Calculated properties

Crystal & Case & Theory & Remark & Result \\
\hline
AlH3(N(CH3)3) adsorbed on Ir(111) precovered with 1.9 hfac per nm² & 1.61 nm² cell, hfac: hexafluoroacetylacetonate & optB88-vdW//rev-vdW-DF2 & a rough estimate, and no saddle & E_barrier for adlayer penetration, from the gas phase 0.05 eV \\
α-cristobalite SiO2(101) with 4.9 F atoms per nm² & ligand transfer F* + CCl4 → Cl* + CFCl3, which hands Cl to a top Si atom (originally bonded to 3 O and 1 F), 1.63 nm² cell & HSE06-D3(BJ)//r2SCAN+rVV10 with a ωB97M-V cluster correction & r2SCAN+rVV10 missed its lab check on barriers; the saddle may be that of another motion & activation energy from the adsorbed state 2.61 eV; transition-state energy vs. reactants at infinite separation 2.23 eV; reverse activation barrier relative to the adsorbed products 2.31 eV; overall activation barrier including product desorption (maximum energy increase from any state to a subsequent one) 2.61 eV \\
hydrogenated amorphous silicon-carbon alloy (a-SiC:H) with 42 at.% H (model composition Si40C44H60) & reaction Si-C + HCl → Si-Cl + H-C of one molecule with one Si-C bond, at one 1.95 Å bond picked as typical, with the attacked Si bonded to 1 H and 3 C, and the leaving C to 4 Si at angles of 108°, 109° and 110° to the bond & r2SCAN on r2SCAN+rVV10 geometries & barely checked against measurements; the glass is a bond-switching model; probably about 0.2 eV too low, to judge by coupled cluster on molecules; the highest of 2 saddles; a higher saddle may lie on the way & E_TS (vs. free gas + empty glass) 3.24 eV; reaction barrier measured from the molecule's most stable state beside the bond 2.25 eV \\
amorphous SiO2 on amorphous InGaZnO4 & Ga atom (bonded to 4 O at 1.81 to 1.90 Å; 4.0 Å from the defect's centre; 3.0 Å into the amorphous InGaZnO4 from the interface) at an O vacancy with added H (charge +3; 3.0 Å into the amorphous InGaZnO4 from the interface) in a stack & hybrid DFT (HSE06) & one small model of the interface; includes a wider rearrangement of the stack; an unsure alignment; atoms move off their sites; the passivant doesn't stay bonded at the defect & Ga IAO charge (ground state) 1.01 e \\